Crystal; System; Theory; Remark; ¹⁷O quadrupolar coupling constant C_Q [MHz]
a-InGaZnO4 obtained at a quenching rate of 3 K ps⁻¹; "O atom (bonded to 1 In, 1 Ga and 1 Zn; 2.75 Å from the defect) at interstitial H (charge -1; as H on metal; nearest metals Zn at 1.7 Å, In at 1.8 Å, In at 2.8 Å, Ga at 3.3 Å and Zn at 3.5 Å)"; LAK on r2SCAN geometries; "such values missed their lab check; a learned potential made the glass; usually not the lowest form at this charge"; 5.05